DFT results

Calculations on the sodium lithium niobium oxide NaLi₂Nb₃O₆ (space group Cm, no. 8) with DFT-r2SCAN yield a lowest zone-center optical phonon frequency (negative if imaginary) of 167.8 cm-1.
With OFR2, we obtain for the ruthenium germanide RuGe (space group Pnma, no. 62) (on the lattice of NiGe) an electronic DOS in a window of about ±0.4 eV centered on the Fermi energy of 0.793 states/eV per atom.
Calculations on MoTlOCl₄ (space group C2, no. 5) (-0.75% biaxial strain in the (100) plane) with DFT-r2SCAN yield a magnetization M of 0.1 μB/atom.
Calculations on HfPt₂S₂Se₄ (space group Cm, no. 8) with r2SCAN+D3(BJ) yield a hole effective mass (harmonic mean over directions) of 0.988 m₀.
With HSE06+D3, we obtain for WMoSe4 (space group Cm) (remark: without LO-TO splitting) a top zone-centre optical mode of 357 cm-1.
With SevenNet-0+D3(BJ) (machine-learned potential), we obtain for the aluminum bismuth chloride AlBiCl₆ (space group P312, no. 149) an enthalpy of formation of -1.4 eV per atom.
Calculations on the Ti-Nb-Al compound TiNb₃Al₄ (space group Pm, no. 6) with AM05 (remark: doubtful: it includes the strain energy of another functional's geometry) yield an enthalpy of mixing ΔH_mix from the Pnma end members TiAl and NbAl of -1.277 meV/atom.
Calculations on SnGe (space group R-3m) (at 2 GPa) with DFT (LDA) yield an electronic DOS in a window of about ±0.2 eV centered on the Fermi energy of 0.172 states/eV per atom and a mean carrier speed at the Fermi energy of 5.165 10⁵ m/s.